Y5PtTe4 (Fmmm)
functional: SG4
density of states within about 0.4 eV of the Fermi energy: 0.592 states/eV per atom

(100) Sn₅SSe₄ surface (No. 12), 6.0 Å thick film
functional: DFT (LDA)
electron affinity (EA): 4.5 eV

anti-ThCr2Si2-type La₂BiO₂, niobium replacing bismuth, 1-in-5 replacement
functional: DFT (r2SCAN)
density of states within about 0.4 eV of the Fermi energy: 0.322 states/eV per atom

LiMgBN₂ (No. 119), neutral native magnesium interstitial, periodic cell with 45 atoms
functional: GW (G0W0@PBEsol)
theoretical width of the largest electronic gap close to EF: 2.204 eV
theoretical electronic gap between occupied and empty levels: 1.449 eV

W₃Mo₅ (No. 229), neutral molybdenum monovacancy (next to 8 Mo), periodic cell with 32 atoms
functional: DFT (r2SCAN)
avg. 1NN radial relaxation around the defect (+ outward, − inward): -0.012 Å
maximum change in position of a host atom: 0.032 Å

Pd2InO4 (C2/c), Ga substituting for In, 1 in 4
functional: MACE-MPA-0 (machine-learned potential)
substitutional energy: 0.1 eV

InAlPSb (No. 17), silicon replacing antimony, 1-in-8 replacement
functional: hybrid DFT (HSE06)
theoretical width of the largest electronic gap close to EF: 0.845 eV
theoretical electronic gap between occupied and empty levels: 0.000 eV

(001) Zr₆N₂O surface (No. 58), 4.9 Å thick film
functional: DFT (r2SCAN)
γ_surf: 2.2 J m⁻²

Nb2W2Mo (Fmm2), (010) surface, 6.8 Å film
functional: BEEF-vdW
density of states within about 0.2 eV of the Fermi energy: 1.044 states/eV per atom

Ru2CoNi2Al3 (R3m), neutral Ru-on-Al antisite (site 2 of 3), 32-atom cell
functional: DFT (r2SCAN)
density of states within about 0.4 eV of the Fermi energy: 0.576 states/eV per atom
spin polarization P close to the Fermi level: -33.56 %
net spin magnetization integrated over the cell: 15.62 μB
largest atomic spin magnetic moment: 2.171 μB

YIrAl4Si2 (P4/mmm)
functional: DFT (r2SCAN)
unit-cell edge length a: 4.166 Å
c-axis lattice parameter: 8.141 Å

MgAg₂GeS₄ (No. 82)
functional: DFT (PBEsol)
mh* (harmonic average over directions): 0.579 m_0
polycrystalline shear modulus in the Voigt-Reuss-Hill approximation: 17.32 GPa
aggregate Young's modulus Y (VRH): 47.68 GPa
elastic stiffness constant C11: 78.88 GPa
elastic stiffness constant C12: 57.72 GPa

Ti2Sn3S4Se6 (Cm), sheet, 2 layers
functional: r2SCAN+D3(BJ)
remark: doubtful
VBM depth below vacuum: 6.1 eV

FePd₂Au (No. 123)
functional: MS-B86bl
density of states within about 0.4 eV of the Fermi energy: 0.625 states/eV per atom
spin polarization P close to the Fermi level: -54.13 %
largest atomic spin magnetic moment: 3.229 μB

Mg₂Au₉ (No. 12)
functional: DFT (PBEsol)
lowest optical-branch frequency at the BZ center (negative for an imaginary mode): 54.86 cm^-1

Ti2TaMo6 (C2/m), (010) surface, 19.8 Å film
functional: optB88-vdW
WF: 4.4 eV